DFT results

fluorinated alpha-Al₂O₃(0001) with 15.3 × 10¹⁴ bridging F atoms/cm² was studied in r²SCAN on r²SCAN+rVV10 geometries, where its electronic contribution to the out-of-plane dielectric constant at a thin slab's midplane equals 2.9.